Calculated properties

According to r²SCAN, a (001)-oriented Ta₂Sn surface (I4/mmm, tetragonal) has a surface energy of 1.89 J/m².

At the r²SCAN level, the (101) surface of YAl31Sb16P16 (C2) shows a surface energy of 0.90 J/m².

According to r2SCAN+rVV10, a (331)-oriented Ti₂ReOs surface (Fm-3m, cubic) has a surface energy of 3.65 J/m².

According to r²SCAN, the (011) surface of Al16Ti7RuO40 (Fmm2) has a surface energy of 1.06 J/m².

According to r²SCAN, a (010)-oriented MgSnN₂ surface (Pna2₁, orthorhombic) has a surface energy of 1.77 J/m².

According to PBEsol, a (312)-oriented Ti₆PtSb surface (Pm-3, cubic) has a surface energy of 2.16 J/m².

At the r2SCAN+rVV10 level, a (100)-oriented CaLa₂SnN surface (P4/mmm, tetragonal) shows a surface energy of 0.90 J/m².

According to r²SCAN, the (40-1) surface of Zn2Ge2AsP3 (C2) has a surface energy of 0.88 J/m².

At the r²SCAN level, a (041)-oriented Zn₁₅NbO₁₆ surface (Cm, monoclinic) shows a surface energy of 0.80 J/m².

According to r²SCAN, a (011)-oriented Pd₃Au₁₃ surface (Amm2, orthorhombic) has a surface energy of 1.15 J/m².

At the r²SCAN level, a (010)-oriented Na₃AlP₂ surface (Ibam, orthorhombic) shows a surface energy of 0.37 J/m².

According to r²SCAN, a (013)-oriented Cr₂B surface (Fddd, orthorhombic) has a surface energy of 3.14 J/m².

At the r²SCAN level, the (01-18) surface of MgCdPo2 (R3m) shows a surface energy of 0.25 J/m².

At the r²SCAN level, the (102) surface of Sr-åkermanite (Sr₂MgSi₂O₇) (remark: perhaps lowered by a distortion) shows a surface energy of 1.15 J/m².

At the r²SCAN level, a (213)-oriented Ag₂ZnGeTe₄ surface (I-4, tetragonal) (remark: may be polar) shows a surface energy of 0.37 J/m².

According to r²SCAN, the (31-1) surface of Ti4N3 (C2/m) has a surface energy of 1.70 J/m².

According to r²SCAN, the (110) surface of Er3Cu3Sb4 (I-43d) has a surface energy of 1.09 J/m².

At the vdW-DF3-opt2 level, a (01-13)-oriented hexagonal Sb₂Te surface (P-3m1, trigonal) shows a surface energy of 0.45 J/m².

At the r²SCAN level, a (001)-oriented Ca₂SiN₂ surface (P4₂/mbc, tetragonal) shows a surface energy of 0.70 J/m².

At the r²SCAN level, a (001)-oriented Pd₅SnSe₂ surface (I4/mmm, tetragonal) shows a surface energy of 0.09 J/m².

According to r2SCAN+rVV10, a (110)-oriented ordered Sn₀.₅Ge₀.₅Te surface (Pm, monoclinic) has a surface energy of 0.32 J/m².

According to r²SCAN, a (22-1)-oriented Zn₁₆HfTi₇O₃₂ surface (C2/m, monoclinic) has a surface energy of 1.04 J/m².

According to r2SCAN+D4, a (001)-oriented Bi₂AlS₄Br surface (C2/m, monoclinic) has a surface energy of 0.30 J/m².

At the r2SCAN+rVV10 level, a (112)-oriented ZrPd₆Bi surface (P4/mmm, tetragonal) shows a surface energy of 1.60 J/m².